Computed values

When (0001) cleavage through a layer of substitutional Ir on Co sites in Co (space group P6_3/mmc, no. 194) (4.78 Ir per nm² or 1 per 4 primitive cells of the plane, neutral cell, cut between atomic planes 1.98 Å apart) is calculated with DFT (PBEsol), the largest local moment μ_max for a cleavage gap opened by 0.25 Å without relaxation is 1.78 Bohr magnetons, the largest local moment μ_max for a cleavage gap opened by 0.45 Å without relaxation is 1.79 Bohr magnetons, the largest local moment μ_max for a cleavage gap opened by 0.52 Å without relaxation is 1.79 Bohr magnetons, the largest local moment μ_max for a cleavage gap opened by 0.65 Å without relaxation is 1.79 Bohr magnetons, the largest local moment μ_max for a cleavage gap opened by 0.9 Å without relaxation is 1.79 Bohr magnetons and the largest local moment μ_max for a cleavage gap opened by 1.4 Å without relaxation is 1.78 Bohr magnetons.